Calculated properties

| Compound | Method | Remark | Potential energy at the permeation saddle point relative to infinite gas–sheet separation [eV] | Adsorption energy at the physisorption minimum (negative for binding) [eV] | Penetration barrier relative to the physisorption minimum [eV] |
|---|---|---|---|---|---|
| one Ne atom on freestanding graphene bearing a divacancy whose 4 pore-rim carbon atoms have been exchanged for N | r2SCAN+rVV10 | r2SCAN+rVV10 missed its lab check on the few such cases measured | 3.10 | -0.075 | 3.17 |